At the r²SCAN+rVV10 level, the reaction 1/2 Cl2(g) → Cl(surface) on Ag(100) + 18.1 Cl/nm² (adsorbed on the bare surface) (1.33 nm² cell) (remark: this method missed its lab check; a rebuilt layer, which a real surface needn't reach) shows a mean reaction energy (from zero up to this coverage) of -1.51 eV and a mean reaction energy (from 12.0 per nm² up to this coverage) of -1.22 eV. At the rev-vdW-DF2//r²SCAN+rVV10 level, the reaction 1/2 S2(g) → S(surface) on Al(110) + 8.9 S/nm² (adsorbed on the bare surface) (0.90 nm² cell) (remark: r2SCAN+rVV10 missed its lab check; a rebuilt layer, which a real surface needn't reach) shows a mean reaction energy (from zero up to this coverage) of -2.59 eV and a mean reaction energy (from 6.7 per nm² up to this coverage) of -2.48 eV. According to r²SCAN+rVV10, the reaction H2S(g) → S(surface) + H2(g) on S adsorbed on clean RuAl(110), coverage 8.0 nm⁻² (1.00 nm² cell) (remark: this method missed its lab check; r2SCAN+rVV10's magnetism here may be an artefact) has a mean reaction energy (from zero up to this coverage) of -2.03 eV. According to RPA@PBEsol//r²SCAN+rVV10, the reaction O(surface) + 2 HF(g) → 2 F(surface) + H2O(g) on surface obtained from bare a-InGaZnO$_4$ by exchanging 1.7 O per nm² for 2 F apiece (1.16 nm² cell) (remark: not checked against measurements; one patch of a glass that a learned potential made) has a mean reaction energy (from zero up to this coverage) of -1.86 eV. At the r²SCAN+rVV10 level, the reaction H(surface) + 1/2 F2(g) → F(surface) + 1/2 H2(g) on H-terminated Si(111) surface, one H atop each top Si atom, after F substitution of 5.2 H nm⁻² (1.15 nm² cell) (remark: this method missed its lab check on metals) shows a mean reaction energy (from zero up to this coverage) of -3.81 eV. According to rev-vdW-DF2//r²SCAN+rVV10, the reaction HF(g) → F(surface) + 1/2 H2(g) on F adsorbed on clean TiN(100), coverage 22.4 nm⁻² (0.71 nm² cell) (remark: not checked against measurements; a rebuilt layer, which a real surface needn't reach; the slab may be too thin) has a mean reaction energy (from zero up to this coverage) of -0.97 eV. At the rev-vdW-DF2//r²SCAN+rVV10 level, the reaction O(surface) + 2 HCl(g) → 2 Cl(surface) + H2O(g) on initially bare wurtzite ZnO(10$\bar{1}$0) with 6.0 × 10¹⁴ O cm⁻² each replaced by 2 Cl (1.34 nm² cell) (remark: not checked against measurements) shows a mean reaction energy (from zero up to this coverage) of -2.11 eV and a mean reaction energy (from 4.5 per nm² up to this coverage) of -2.00 eV. At the r²SCAN+rVV10 level, the reaction F(g) → F(surface) on initially bare Mo(110), after adsorbing 7.2 F per nm² (0.84 nm² cell) (remark: this method missed its lab check) shows a mean reaction energy (from zero up to this coverage) of -5.24 eV. According to rev-vdW-DF2//r²SCAN+rVV10, the reaction HF(g) → HF(surface, split or whole) on rearranged F-containing amorphous SiO$_2$ after adsorption of 4.1 HF/nm² (1.45 nm² cell) (remark: not checked against measurements; a rebuilt layer, which a real surface needn't reach; one patch of a glass that a learned potential made) has a mean reaction energy (from zero up to this coverage) of -0.68 eV and a mean reaction energy (from 2.8 per nm² up to this coverage) of -0.66 eV. According to rev-vdW-DF2//r²SCAN+rVV10, the reaction H(g) → H(surface) on H adsorbed on clean InP(110), coverage 2.7 nm⁻² (1.47 nm² cell) (remark: r2SCAN+rVV10 missed its lab check on metals) has a mean reaction energy (from zero up to this coverage) of -2.54 eV. According to RPBE//r²SCAN+rVV10, the reaction HBr(g) → Br(surface) + 1/2 H2(g) on initially bare Ge(100), with buckled dimers (p(2×2)), after adsorbing 7.8 Br per nm² (1.28 nm² cell) (remark: r2SCAN+rVV10 missed its lab check on metals; a rebuilt layer, which a real surface needn't reach) has a mean reaction energy (from zero up to this coverage) of -0.68 eV. At the r²SCAN+rVV10 level, the reaction O(surface) + F2(g) → 2 F(surface) + 1/2 O2(g) on initially clean α-Al$_2$O$_3$(0001) after 1:2 replacement of oxygen by fluorine (0.7 O nm⁻² replaced) (1.37 nm² cell) (remark: not checked against measurements) shows a mean reaction energy (from zero up to this coverage) of -5.77 eV. According to rev-vdW-DF2//r²SCAN+rVV10, the reaction O(surface) + F2(g) → 2 F(surface) + 1/2 O2(g) on initially clean m-HfO$_2$(001) after O → 2 F exchange at 2.8 O/nm² (rearranged structure) (1.05 nm² cell) (remark: not checked against measurements) has a mean reaction energy (from zero up to this coverage) of -5.56 eV. At the rev-vdW-DF2//r²SCAN+rVV10 level, the reaction O(surface) + Br2(g) → 2 Br(surface) + 1/2 O2(g) on initially clean bixbyite In$_2$O$_3$(111) with 1.7 O atoms per nm² each replaced by 2 Br (1.78 nm² cell) (remark: not checked against measurements) shows a mean reaction energy (from zero up to this coverage) of -1.45 eV. At the RPBE//r²SCAN+rVV10 level, the reaction HF(g) → HF(surface, split or whole) on HF/GaAs(110) (8.9 molecules nm⁻² adsorbed on the clean surface) (1.35 nm² cell) (remark: r2SCAN+rVV10 missed its lab check on metals) shows a mean reaction energy (from zero up to this coverage) of -0.42 eV and a mean reaction energy (from 6.7 per nm² up to this coverage) of -0.28 eV. According to r²SCAN+rVV10, the reaction H(surface) + HF(g) → F(surface) + H2(g) on 4H-SiC(0001), with one H on each top Si atom, after replacing 1.0 H per nm² by F (0.98 nm² cell) (remark: this method missed its lab check on metals; on the hexagonally stacked one of this polytype's two terraces) has a mean reaction energy (from zero up to this coverage) of -1.41 eV. According to RPBE//r²SCAN+rVV10, the reaction O(surface) + Br2(g) → 2 Br(surface) + 1/2 O2(g) on initially bare rutile TiO2(110), after replacing 5.2 O per nm² by 2 Br each (1.15 nm² cell) (remark: not checked against measurements; a rebuilt layer, which a real surface needn't reach; sensitive to the slab's thickness) has a mean reaction energy (from zero up to this coverage) of 1.39 eV. According to HSE06//r²SCAN+rVV10, the reaction HF(g) → HF(surface, split or whole) on β-Si3N4(0001) with 6.0 F and 6.0 NH per nm², after adsorbing 5.3 HF per nm² (1.50 nm² cell) (remark: not checked against measurements; a rebuilt layer, which a real surface needn't reach) has a mean reaction energy (from zero up to this coverage) of -0.82 eV and a mean reaction energy (from 4.0 per nm² up to this coverage) of -0.92 eV. According to rev-vdW-DF2//r²SCAN+rVV10, the reaction HF(g) → F(surface) + 1/2 H2(g) on initially bare NiAl(110), after adsorbing 13.0 F per nm² (0.92 nm² cell) (remark: r2SCAN+rVV10 missed its lab check; a rebuilt layer, which a real surface needn't reach) has a mean reaction energy (from zero up to this coverage) of -1.56 eV. According to rev-vdW-DF2//r²SCAN+rVV10, the reaction 1/2 Br2(g) → Br(surface) on initially bare Pt(111), after adsorbing 15.0 Br per nm² (0.80 nm² cell) (remark: r2SCAN+rVV10 missed its lab check; a rebuilt layer, which a real surface needn't reach; r2SCAN+rVV10's magnetism here may be an artefact) has a mean reaction energy (from zero up to this coverage) of -0.91 eV and a mean reaction energy (from 11.2 per nm² up to this coverage) of -0.57 eV. According to rev-vdW-DF2//r²SCAN+rVV10, the reaction HF(g) → HF(surface, split or whole) on restructured hexagonal La$_2$O$_3$(0001) surface, hydroxylated with OH groups, onto which 5.0 HF per nm² have been adsorbed (1.20 nm² cell) (remark: not checked against measurements; a rebuilt layer, which a real surface needn't reach) has a mean reaction energy (from zero up to this coverage) of -1.91 eV and a mean reaction energy (from 3.3 per nm² up to this coverage) of -1.93 eV. According to HSE06//r²SCAN+rVV10, the reaction 1/2 F2(g) → F(surface) on F adsorbed on clean AlN(10$\bar{1}$0), coverage 6.5 nm⁻² (0.93 nm² cell) (remark: not checked against measurements; a rebuilt layer, which a real surface needn't reach) has a mean reaction energy (from zero up to this coverage) of -4.26 eV and a mean reaction energy (from 4.3 per nm² up to this coverage) of -4.55 eV. At the RPBE//r²SCAN+rVV10 level, the reaction 1/2 Br2(g) → Br(surface) on Au(100) + 5.9 Br/nm² (adsorbed on the bare surface) (1.34 nm² cell) (remark: r2SCAN+rVV10 missed its lab check) shows a mean reaction energy (from zero up to this coverage) of -0.68 eV and a mean reaction energy (from 3.0 per nm² up to this coverage) of -0.58 eV. At the rev-vdW-DF2//r²SCAN+rVV10 level, the reaction HBr(g) → Br(surface) + 1/2 H2(g) on Cu(100) + 3.9 Br/nm² (adsorbed on the bare surface) (1.01 nm² cell) (remark: r2SCAN+rVV10 missed its lab check) shows a mean reaction energy (from zero up to this coverage) of -1.57 eV.